Compound  Case  Functional  Remark  ¹¹⁵In NQCC (C_Q) [MHz]
low-density non-crystalline InGaZnO$_4$ (mass density 5.24 g/cm³)  In atom (bonded to 5 O at 2.08 to 2.23 Å), quenched sample no. 5, free of defects  HSE06 on r2SCAN geometries  such values missed their lab check, which had only other elements; a learned potential made the glass  165